DFT results

rVV10 gives ordered Sn0.5Ge0.5Se (space group Pmc21) (-4.5% uniaxial deformation along [100]) a longest center-to-vertex distance in the Se coordination polyhedron of 2.900 Å and a mean transverse strain ε_trans of 2.034 %.
GGA-PBEsol predicts that In6Se7 (indium selenide) (space group P21/m) (P = 2 GPa) has a longest center-to-vertex distance in the Se coordination polyhedron of 3.043 Å and a ΔV/V_0 of -4.194 %.
PBE+D3(BJ) predicts that ordered Zr0.5Ti0.5Se2 (space group P2/m) (biaxially strained by +0.5% in the (100) plane) has a longest center-to-vertex distance in the Se coordination polyhedron of 2.667 Å and an out-of-plane strain ε_⊥ for the (100) orientation of -0.257 %.
r²SCAN+rVV10 predicts that WMoTeSe3 (space group P1) (+2% uniaxial deformation along [001]) has a longest center-to-vertex distance in the Se coordination polyhedron of 2.558 Å and a mean transverse strain ε_trans of -0.396 %.
GGA-PBE predicts that Mg3Zn5SSe7 (space group Pm) (biaxially strained by +1.5% in the (010) plane) has a longest center-to-vertex distance in the Se coordination polyhedron of 2.639 Å and an out-of-plane strain ε_⊥ for the (010) orientation of -1.080 %.
GGA-PBEsol gives Tl2Ga2SeTe3 (space group Fmm2) (biaxially strained by +2% in the (100) plane) a longest center-to-vertex distance in the Se coordination polyhedron of 2.454 Å and an out-of-plane strain ε_⊥ for the (100) orientation of -0.908 %.
r²SCAN gives PbCd2SeTe2 (space group Imm2) (P = 2 GPa) a longest center-to-vertex distance in the Se coordination polyhedron of 2.911 Å and a ΔV/V_0 of -4.666 %.
GGA-PBEsol predicts that Pb2SiSe4 (space group P21/c) (biaxially strained by -0.75% in the (001) plane) has a longest center-to-vertex distance in the Se coordination polyhedron of 2.293 Å and an out-of-plane strain ε_⊥ for the (001) orientation of 0.725 %.
PBE+D3(BJ) gives NbW3Se8 (space group Imm2) (-2% biaxial strain in the (010) plane) a longest center-to-vertex distance in the Se coordination polyhedron of 2.566 Å and an out-of-plane strain ε_⊥ for the (010) orientation of 0.743 %.
PBE+D3(BJ) gives InNbS2Se2 (space group Pm) (+1.5% uniaxial deformation along [001]) a longest center-to-vertex distance in the Se coordination polyhedron of 2.739 Å and a mean transverse strain ε_trans of -0.022 %.
GGA-PBEsol predicts that Na2MgSe2 (sodium magnesium selenide) (space group Ibam) (+1.2% uniaxial deformation along [001]) has a longest center-to-vertex distance in the Se coordination polyhedron of 3.352 Å and a mean transverse strain ε_trans of -0.236 %.
GGA-PBE gives Mg2CdZnSe4 (magnesium cadmium zinc selenide) (space group Pm) (-1% uniaxial deformation along [100]) a longest center-to-vertex distance in the Se coordination polyhedron of 2.672 Å and a mean transverse strain ε_trans of 0.298 %.
PBE+D3(BJ) predicts that selenium dioxide (space group Pmc21) has a longest center-to-vertex distance in the Se coordination polyhedron of 1.836 Å.
PBE+D3(BJ) predicts that Sn2S3Se (space group Cm) (-0.75% biaxial strain in the (100) plane) has a longest center-to-vertex distance in the Se coordination polyhedron of 2.689 Å and an out-of-plane strain ε_⊥ for the (100) orientation of 0.703 %.
PBE+D3(BJ) predicts that ordered SnS1.75Se0.25 (space group Cm) (biaxially strained by -3% in the (100) plane) has a longest center-to-vertex distance in the Se coordination polyhedron of 2.667 Å and an out-of-plane strain ε_⊥ for the (100) orientation of 2.509 %.
rev-vdW-DF2 predicts that PtPdSe4 (space group P21/c) (-1% biaxial strain in the (001) plane) has a longest center-to-vertex distance in the Se coordination polyhedron of 2.482 Å and an out-of-plane strain ε_⊥ for the (001) orientation of 0.427 %.
PBE+D3(BJ) predicts that Mo4S5Se3 (space group Pm) (+1.6% biaxial strain in the (001) plane) has a longest center-to-vertex distance in the Se coordination polyhedron of 2.543 Å and an out-of-plane strain ε_⊥ for the (001) orientation of -0.598 %.
GGA-PBE predicts that copper indium diselenide (space group Pmn21) (biaxially strained by +2% in the (010) plane) has a longest center-to-vertex distance in the Se coordination polyhedron of 2.732 Å and an out-of-plane strain ε_⊥ for the (010) orientation of -1.549 %.
GGA-PBE gives ordered CdSe0.5S0.5 (space group Pmn21) a longest center-to-vertex distance in the Se coordination polyhedron of 2.683 Å.
GGA-PBEsol predicts that HFeSe2 (space group Pnnm) (biaxially strained by +0.8% in the (001) plane) has a longest center-to-vertex distance in the Se coordination polyhedron of 1.709 Å and an out-of-plane strain ε_⊥ for the (001) orientation of -0.529 %.
PBE+D3(BJ) gives Sn3S4Se2 (space group Cm) (biaxially strained by -0.75% in the (001) plane) a longest center-to-vertex distance in the Se coordination polyhedron of 2.703 Å and an out-of-plane strain ε_⊥ for the (001) orientation of 0.706 %.
GGA-PBEsol gives ordered PdTe0.5Se1.5 (space group P21) (+0.5% uniaxial deformation along [001]) a longest center-to-vertex distance in the Se coordination polyhedron of 2.660 Å and a mean transverse strain ε_trans of -0.185 %.
GGA-PBEsol predicts that Sn2CSe6 (space group C222) (P = 6 GPa) has a longest center-to-vertex distance in the Se coordination polyhedron of 2.521 Å and a ΔV/V_0 of -15.16 %.
GGA-PBE predicts that ZrSnS2Se2 (space group C2) (+1.5% uniaxial deformation along [010]) has a longest center-to-vertex distance in the Se coordination polyhedron of 2.567 Å and a mean transverse strain ε_trans of -0.856 %.
PBE+D3(BJ) gives ordered InSe0.75S0.25 (space group Cm) (biaxially strained by -3% in the (100) plane) a longest center-to-vertex distance in the Se coordination polyhedron of 2.638 Å and an out-of-plane strain ε_⊥ for the (100) orientation of 2.234 %.
PBE+D3(BJ) gives ZrSnSe4 (zirconium tin selenide) (space group P2/m) (biaxially strained by -3% in the (100) plane) a longest center-to-vertex distance in the Se coordination polyhedron of 2.772 Å and an out-of-plane strain ε_⊥ for the (100) orientation of 3.352 %.
rev-vdW-DF2 gives PbSeO3 (space group P21/m) (-0.5% uniaxial strain along [100]) a longest center-to-vertex distance in the Se coordination polyhedron of 1.743 Å and a mean transverse strain ε_trans of 0.180 %.
PBE+D3(BJ) gives ordered WS0.75Se1.25 (space group Cm) (biaxially strained by -0.75% in the (100) plane) a longest center-to-vertex distance in the Se coordination polyhedron of 2.533 Å and an out-of-plane strain ε_⊥ for the (100) orientation of 0.279 %.
GGA-PBEsol gives HgZn2Se3 (mercury zinc selenide) (space group Immm) (P = 2.5 GPa) a longest center-to-vertex distance in the Se coordination polyhedron of 2.818 Å and a ΔV/V_0 of -2.969 %.
r²SCAN predicts that Cd4SSe2Te (space group Pm) (biaxially strained by +2% in the (001) plane) has a longest center-to-vertex distance in the Se coordination polyhedron of 2.709 Å and an out-of-plane strain ε_⊥ for the (001) orientation of -2.156 %.
GGA-PBE gives Cd3ZnTe2Se2 (space group Cmm2) (+0.5% biaxial strain in the (010) plane) a longest center-to-vertex distance in the Se coordination polyhedron of 2.733 Å and an out-of-plane strain ε_⊥ for the (010) orientation of -0.413 %.
PBE+D3(BJ) predicts that SnZrGe2Se8 (space group Pmm2) has a longest center-to-vertex distance in the Se coordination polyhedron of 2.794 Å.